First-principles data

According to DFT (LDA), the (10$\bar{1}$0) surface of trigonal CoPt$_2$Ni$_3$ intermetallic [P$\bar{3}$m1] (9.1 Å film) has a magnetic moment of 0.77 μB/atom.

According to vdW-DF3-opt1, monoclinic Pd$_5$Au$_2$Zn$_2$ intermetallic [C2/m] has a N(E) within ~0.2 eV of E$_F$ of 0.444 states/eV per atom.

At the r2SCAN+SOC level, the (100) surface of tetragonal In$_{10}$Sn$_4$Bi intermetallic [I4/m] (11.2 Å film) (remark: doubtful: it includes the strain energy of another functional's geometry) shows a surface energy of 0.34 J m⁻².

At the DFT-PBEsol level, the (11$\bar{2}$0) surface of hexagonal Be$_2$Zr intermetallic [P6/mmm] (9.5 Å film) shows a computed E$_{gap}$ of 0.00 eV.